cubic MgAu (111) on top of tetragonal SrWO4 (001); r²SCAN+rVV10 with HSE06 band edges (remark: this method failed a lab check: a barrier's change between two metals on one substrate); barrier height Φ_Bn: 0.95 eV; barrier height Φ_Bp: 5.00 eV
CrB on top of GaN (0001); r²SCAN with HSE06 band edges (remark: this method failed its lab check); barrier height Φ_Bn: 0.72 eV; barrier height Φ_Bp: 2.43 eV
NiSi on BAs(001); r²SCAN with HSE06 band edges (remark: this method failed a lab check: a barrier's change between two contacts on one III–V crystal; this method failed a lab check: a barrier's change between two nitrides or other such compounds on Si or Ge); barrier height Φ_Bn: 1.33 eV; barrier height Φ_Bp: 0.43 eV
cubic ScPt (110) on top of cubic GaP (110); r²SCAN+rVV10 with HSE06 band edges (remark: this method failed a lab check: a barrier's change between two metals on one substrate); barrier height Φ_Bn: 1.06 eV; barrier height Φ_Bp: 1.16 eV
wurtzite-type ZnO (11−20) covered by Cu (001); r²SCAN+rVV10 with HSE06 band edges; barrier height Φ_Bn: 0.21 eV [experimental value: Cu on ZnO: Schottky barrier for electrons 0.45 eV (300 K, n-type; average where reported values spread)]
P63/mmc Ti2AlN(0001) on Cmc21 Si2N2O(110); r²SCAN+rVV10 with HSE06 band edges (remark: this method failed a lab check: a barrier's change between two metals on one substrate); barrier height Φ_Bn: 2.96 eV; barrier height Φ_Bp: 3.69 eV
wurtzite-type BeO (11−20) covered by W (110); r²SCAN+rVV10 with HSE06 band edges; barrier height Φ_Bn: 5.01 eV
B2 TiTc (110) on top of orthorhombic InBr (010); r²SCAN+rVV10 with HSE06 band edges (remark: this method failed a lab check: a barrier's change between two metals on one substrate); barrier height Φ_Bn: 0.02 eV; barrier height Φ_Bp: 1.29 eV
LuSi on top of AlGaAs2 (110); r²SCAN with HSE06 band edges (remark: this method failed its lab check); barrier height Φ_Bn: 0.83 eV; barrier height Φ_Bp: 0.91 eV
a-Ta2O5 in contact with 1L WSe2; r²SCAN with hybrid band edges (remark: a learned potential made the glass; this method failed its lab check); conduction-band offset ΔE_c (Ta2O5 relative to WSe2): 0.277 eV; valence-band offset ΔE_v (barrier for holes): 3.639 eV
cubic LaRh2 (110) on top of cubic SiGe (110); r²SCAN+rVV10 with HSE06 band edges (remark: this method failed a lab check: a barrier's change between two metals on one substrate); barrier height Φ_Bn: 0.88 eV; barrier height Φ_Bp: 0.13 eV
tetragonal CoPt (001) on top of tetragonal AlInP2 (001) [zincblende (100)]; r²SCAN+rVV10 with HSE06 band edges (remark: this method failed a lab check: a barrier's change between two metals on one substrate); barrier height Φ_Bn: 0.93 eV; barrier height Φ_Bp: 1.25 eV
TiN (100)/1L Sb2Te3; r²SCAN+rVV10 with HSE06 band edges (remark: this method failed a lab check: a barrier's change between two contacts, against spectra); barrier height Φ_Bn: -0.445 eV; barrier height Φ_Bp: 1.179 eV
Pt3Pb on top of ZnO (10-10); r²SCAN with HSE06 band edges (remark: this method failed its lab check); barrier height Φ_Bn: 0.19 eV; barrier height Φ_Bp: 2.31 eV
P-6m2 NbN(10-10) on P-43m Cu3NbSe4(100); r²SCAN+rVV10 with HSE06 band edges (remark: this method failed a lab check: a barrier's change between two metals on one substrate); barrier height Φ_Bn: 1.71 eV; barrier height Φ_Bp: 0.44 eV
V3Si on top of GaN (0001); r²SCAN with HSE06 band edges (remark: this method failed its lab check); barrier height Φ_Bn: 0.37 eV; barrier height Φ_Bp: 2.79 eV